DFT results

| compound | space group | method | remark | energy of mixing from YScN2 and YInN2 in the Pmmm structure [meV/atom] |
|---|---|---|---|---|
| Y₃ScIn₂N₆ | Pmmm | HSE | doubtful: it includes the strain energy of another functional's geometry | 15.70 |
| Y3Sc2InN6 | Pmm2 | HSE | doubtful: it includes the strain energy of another functional's geometry | 8.319 |